Within r²SCAN+D3(BJ), Li2InGaTe4 (space group I-4) is found to have a hole mass (harmonic mean over directions) of 0.411 m_e.

Within MACE-MPA-0 (machine-learned potential), the cadmium indium bismuth oxide Cd2InBiO6 (space group R3, No. 146) is found to have a shear modulus (Hill average) of 48.35 GPa, a Young's modulus (Hill average) of 129.0 GPa, an elastic constant C11 of 226.7 GPa, an elastic constant C12 of 122.8 GPa, an elastic constant C13 of 92.57 GPa and an elastic constant C33 of 144.5 GPa.

Within DFT (PBEsol), CaRu2S2O4 (space group C2, No. 5) (remark: doubtful: the cell and its end members may not have kept one structure) is found to have an energy of mixing from CaRu2O6 and CaRu2S6 in the P-31m structure of 103.8 meV/atom.

Within DFT (PBEsol), intermetallic Ti2WCu (space group Fm-3m, No. 225) is found to have a volume of 14.6 Å³/atom.